Computed values

According to r2SCAN meta-GGA, YAl2N3 (Cmc21) has a magnetic moment per atom of 0.0 Bohr magnetons per atom.